formula & method & remark & Young's modulus E [GPa] & CN_avg & mean nearest-neighbour bond distance [angstrom] & energy of formation [eV per atom] & calculated pressure [GPa] \\
\hline
Si-H-B glass (16 at.% H and 9 at.% B, balance Si, mass density 2.284 g cm⁻³) & r2SCAN+rVV10 & a learned potential made the glass & 109.737 & 4.085 & 2.287 & 0.254 & 1.613 \\